Calculated properties

Within r2SCAN, Ca3AgZn3 (space group C2/m) (remark: metallic, and in good metals electrons carry most of the heat) is found to have a bulk over shear modulus of 2.62, a longitudinal sound speed of 3.90 km/s, a transverse sound speed of 1.96 km/s, a mean sound speed of 2.20 km/s, a Debye temperature of 226 K and a minimum lattice thermal conductivity of 0.52 W/(m K).
NaNb3O8 (space group Pmmn, No. 59) was studied in r2SCAN, where its bulk over shear modulus equals 2.69, its longitudinal sound speed equals 4.92 km/s, its transverse sound speed equals 2.45 km/s, its mean sound speed equals 2.75 km/s, its Debye temperature equals 338 K and its minimum lattice thermal conductivity equals 0.93 W/(m K).
Ca7Ni4Sn13 (space group P4/m, No. 83) was studied in r2SCAN (remark: metallic, and in good metals electrons carry most of the heat), where its bulk over shear modulus equals 1.87, its longitudinal sound speed equals 4.21 km/s, its transverse sound speed equals 2.35 km/s, its mean sound speed equals 2.62 km/s, its Debye temperature equals 270 K and its minimum lattice thermal conductivity equals 0.60 W/(m K).
Within r2SCAN, Zr5Rh2In4 (space group Pbam, No. 55) (remark: metallic, and in good metals electrons carry most of the heat) is found to have a bulk over shear modulus of 1.99, a longitudinal sound speed of 4.90 km/s, a transverse sound speed of 2.69 km/s, a mean sound speed of 3.00 km/s, a Debye temperature of 326 K and a minimum lattice thermal conductivity of 0.76 W/(m K).